DFT results

compound, space group, system, theory, result
Ga₄SSe₂Te, P3m1, -, PBE+D3(BJ), lattice parameter a 3.816 Å; unit cell dimension c 15.99 Å
Ga3Te2Se, -, "Bi substituting for Te (site 4 of 4) in a sheet, 1 in 12", DFT-PBEsol, lattice parameter a 3.900 Å; unit-cell parameter b 23.15 Å; thickness excluding van der Waals radii 5.539 Å; mean dopant–neighbour distance over the 3 closest atoms 2.760 Å; per-atom area change ΔA/A0 -1.028 %
CsCl-type AlRu, -, "scandium-for-aluminum substitution (Sc(Al)), 12.5% Sc doping", DFT-PBEsol, lattice parameter a 3.003 Å; mean dopant–neighbour distance over the 8 closest atoms 2.658 Å; relative change in mean atomic volume 2.735 %
N₂O₆Zn, Pa3̄, "gallium-for-zinc substitution (Ga(Zn)), 1-in-4 replacement", DFT-PBEsol, lattice parameter a 7.450 Å; mean dopant–neighbour distance over the 6 closest atoms 2.002 Å; relative change in mean atomic volume -1.785 %
TiW₇, Cmmm, "tantalum-for-tungsten substitution (Ta(W)) (site 1 of 4), 14.3% Ta doping", DFT (r2SCAN), lattice parameter a 3.182 Å; unit-cell parameter b 4.508 Å; unit cell dimension c 18.01 Å; mean dopant–neighbour distance over the 8 closest atoms 2.783 Å; relative change in mean atomic volume 1.425 %
ThPdSn, F-43m, -, DFT (r2SCAN), lattice parameter a 6.779 Å
CdHg₃Te₄, Pmm2, "aluminum-for-mercury substitution (Al(Hg)) (site 1 of 4), 1-in-12 replacement", DFT (r2SCAN), lattice parameter a 4.631 Å; unit-cell parameter b 18.82 Å; unit cell dimension c 6.509 Å; mean dopant–neighbour distance over the 4 closest atoms 2.665 Å; relative change in mean atomic volume -0.235 %
CdHgSSe, R3m, "tellurium-for-selenium substitution (Te(Se)), 1-in-7 replacement", DFT-PBEsol, lattice parameter a 4.256 Å; unit cell dimension c 20.85 Å; mean dopant–neighbour distance over the 4 closest atoms 2.770 Å; relative change in mean atomic volume 1.436 %
PtSSe₃Sn, Pm, -, PBE+D3(BJ), lattice parameter a 5.346 Å; unit-cell parameter b 3.764 Å; unit cell dimension c 6.495 Å; calculated density 7.407 g/cm³; mean NN distance 2.508 Å; lattice parameter β (conventional cell) 91.35 °
AlAs₂In₃P₂, Cm, -, DFT-PBEsol, lattice parameter a 13.74 Å; unit-cell parameter b 4.146 Å; unit cell dimension c 7.197 Å; calculated density 4.797 g/cm³; mean NN distance 2.485 Å; lattice parameter β (conventional cell) 100.1 °
InGa2As3, P3m1, -, DFT-PBE, lattice parameter a 4.174 Å; unit cell dimension c 10.25 Å
AlB₄NSb₄, Cm, -, DFT (r2SCAN), lattice parameter a 6.266 Å; unit-cell parameter b 3.617 Å; unit cell dimension c 15.01 Å